{"compound": "Li₆MnN₄", "space_group": "P4̄3m", "system": "double counting: fixed, bands: r2scan, kelvin: 600", "method": "r2SCAN+DMFT at 600 K with a fixed double counting, paramagnetic", "band gap of the paramagnetic state from DMFT [eV]": 0.0, "DMFT long-time local moment along one axis in the paramagnetic state, maximum over sites [μB]": 0.77, "max. local √⟨m_z²⟩ (DMFT) [μB]": 1.91}
{"compound": "CrTa₂O₇", "space_group": "I4̄m2", "system": "double counting: following, bands: r2scan, kelvin: 600", "method": "r2SCAN+DMFT at 600 K, paramagnetic", "band gap of the paramagnetic state from DMFT [eV]": 0.0, "long-time μ_loc (DMFT) [μB]": 2.00, "instantaneous local moment (DFT+DMFT) [μB]": 2.36}
{"compound": "Nb₂CoPd₉", "space_group": "I4/mmm", "system": "double counting: fixed, bands: r2scan, kelvin: 600", "method": "r2SCAN+DMFT at 600 K with a fixed double counting, paramagnetic", "band gap of the paramagnetic state from DMFT [eV]": 0.0, "DMFT long-time local moment along one axis in the paramagnetic state, maximum over sites [μB]": 1.81, "max. local √⟨m_z²⟩ (DMFT) [μB]": 1.93}
{"compound": "SrFe2Si2", "space_group": "I4/mmm", "system": "double counting: fixed, bands: r2scan, kelvin: 600", "method": "r2SCAN+DMFT at 600 K with a fixed double counting, paramagnetic", "band gap of the paramagnetic state from DMFT [eV]": 0.0, "mass enhancement m*/m from DFT+DMFT": 1.39, "γ_DMFT per f.u. [mJ/(mol K²)]": 10.2, "DMFT long-time local moment along one axis in the paramagnetic state, maximum over sites [μB]": 0.29, "max. local √⟨m_z²⟩ (DMFT) [μB]": 1.66}
{"compound": "YMn₂Si₂", "space_group": "I4/mmm", "system": "double counting: fixed, bands: pbesol, kelvin: 600", "method": "PBEsol+DMFT at 600 K with a fixed double counting, paramagnetic", "band gap of the paramagnetic state from DMFT [eV]": 0.0, "long-time μ_loc (DMFT) [μB]": 2.10, "instantaneous local moment (DFT+DMFT) [μB]": 2.71}
{"compound": "L21 Fe₂TiSb", "system": "double counting: fixed, bands: r2scan, kelvin: 600", "method": "r2SCAN+DMFT at 600 K with a fixed double counting, paramagnetic", "band gap of the paramagnetic state from DMFT [eV]": 0.0, "DMFT long-time local moment along one axis in the paramagnetic state, maximum over sites [μB]": 0.80, "max. local √⟨m_z²⟩ (DMFT) [μB]": 1.78}
{"compound": "Ti₂Te₃", "space_group": "Pbcn", "system": "double counting: fixed, bands: pbesol, kelvin: 600", "method": "PBEsol+DMFT at 600 K with a fixed double counting, paramagnetic", "band gap of the paramagnetic state from DMFT [eV]": 0.0, "mass enhancement m*/m from DFT+DMFT": 1.66, "γ_DMFT per f.u. [mJ/(mol K²)]": 28.2, "DMFT long-time local moment along one axis in the paramagnetic state, maximum over sites [μB]": 0.59, "max. local √⟨m_z²⟩ (DMFT) [μB]": 1.68}
{"compound": "ScFeC", "space_group": "P4₂/mmc", "system": "double counting: fixed, bands: pbesol, kelvin: 600", "method": "PBEsol+DMFT at 600 K with a fixed double counting, paramagnetic", "band gap of the paramagnetic state from DMFT [eV]": 0.0, "mass enhancement m*/m from DFT+DMFT": 2.51, "γ_DMFT per f.u. [mJ/(mol K²)]": 19.3, "DMFT long-time local moment along one axis in the paramagnetic state, maximum over sites [μB]": 1.07, "max. local √⟨m_z²⟩ (DMFT) [μB]": 1.99}
{"compound": "NaCo₉Si₄", "space_group": "I4/mcm", "system": "double counting: fixed, bands: pbesol, kelvin: 600", "method": "PBEsol+DMFT at 600 K with a fixed double counting, paramagnetic", "band gap of the paramagnetic state from DMFT [eV]": 0.0, "mass enhancement m*/m from DFT+DMFT": 1.69, "γ_DMFT per f.u. [mJ/(mol K²)]": 97.1, "DMFT long-time local moment along one axis in the paramagnetic state, maximum over sites [μB]": 0.49, "max. local √⟨m_z²⟩ (DMFT) [μB]": 1.49}
{"compound": "Zr₈CrCo₁₅", "space_group": "R3̄m", "system": "double counting: fixed, bands: pbesol, kelvin: 600", "method": "PBEsol+DMFT at 600 K with a fixed double counting, paramagnetic", "band gap of the paramagnetic state from DMFT [eV]": 0.0, "mass enhancement m*/m from DFT+DMFT": 1.47, "γ_DMFT per f.u. [mJ/(mol K²)]": 104.7, "long-time μ_loc (DMFT) [μB]": 0.96, "instantaneous local moment (DFT+DMFT) [μB]": 2.31}
{"compound": "FePd₂Be₃", "space_group": "P4/mmm", "system": "double counting: fixed, bands: r2scan, kelvin: 600", "method": "r2SCAN+DMFT at 600 K with a fixed double counting, paramagnetic", "band gap of the paramagnetic state from DMFT [eV]": 0.0, "DMFT long-time local moment along one axis in the paramagnetic state, maximum over sites [μB]": 1.14, "max. local √⟨m_z²⟩ (DMFT) [μB]": 1.88}
{"compound": "ZrCoPdIn", "space_group": "F-43m", "system": "double counting: fixed, bands: r2scan, kelvin: 600", "method": "r2SCAN+DMFT at 600 K with a fixed double counting, paramagnetic", "band gap of the paramagnetic state from DMFT [eV]": 0.0}